When adsorbed AlCl3 on β-Si3N4(0001) with surface densities of 6.0 nm⁻² NH2 and 6.0 nm⁻² NH (not dissociated, surface concentration 0.67E14 cm-2) is calculated with ωB97M-V//r²SCAN+rVV10 (remark: not checked against measurements; counts from the monomer, though the vapour can be largely dimers), the adsorption energy E_ads (negative = exothermic) is -2.38 eV.

We ran RPBE-D3//r²SCAN+rVV10 on 2,2,6,6-tetramethyl-3,5-heptanedione (enol) adsorbed on Si(100)-(2×1), with one Cl on each dimer atom (not dissociated, surface concentration 0.42E14 cm-2) (remark: not checked against measurements) and found that its adsorption energy E_ads (negative = exothermic) is -0.47 eV.

When CF2 adsorbed on a free monolayer of MoS2, with one top S in 16 missing (coverage 0.72 per nm², intact) is calculated with rev-vdW-DF2//r²SCAN+rVV10 (remark: not checked against measurements), the adsorption energy E_ads (negative = exothermic) is -1.59 eV.

We ran RPA@PBEsol//r²SCAN+rVV10 on BCl3 adsorbed on the α-cristobalite SiO2 (101) surface with 2.4 OSiMe3 nm⁻² and 2.4 OH nm⁻² (not dissociated, surface concentration 0.61E14 cm-2) (remark: not checked against measurements; distant slab atoms move, so it may depend on the cell's size; one of several forms of this termination; at best metastable, as a reacted form is lower in r2SCAN+rVV10) and found that its adsorption energy E_ads (negative = exothermic) is -0.32 eV.

When Al/Sc-terminated Al3Sc(111) with adsorbed CH3NC(CH3)NCH2 is calculated with RPBE//rev-vdW-DF2 (remark: the same calculation in rev-vdW-DF2 missed its lab check), the E_ads (negative if bound) is -1.70 eV and the ΔE_f (vs. CH4(g), NH3(g), H2(g)) is 5.08 eV.

When adsorbed HCN on Sc–Si-terminated ScSi(010) (lattice constants ordered c < a < b) is calculated with rev-vdW-DF2 (remark: this method missed its lab check), the E_ads (negative if bound) is -1.78 eV and the ΔE_f (vs. CH4(g), NH3(g), H2(g)) is 1.43 eV.

We ran r²SCAN+rVV10 on Hf(NMe2)4 adsorbed on hydroxylated bixbyite In2O3(111), with 3.4 bridging OH per nm² (coverage 0.56 per nm², intact) (remark: not checked against measurements; at best metastable, as a reacted form is lower in r2SCAN+rVV10; a bond of the surface opens) and found that its adsorption energy E_ads (negative = exothermic) is -2.36 eV.

We ran rev-vdW-DF2 on adsorbed WOF4 on W(110) (remark: this method missed its lab check) and found that its E_ads (negative if bound) is -2.87 eV and its ΔE_form (ref. W(s), HF(g), H2O(g), H2(g)) is -4.95 eV.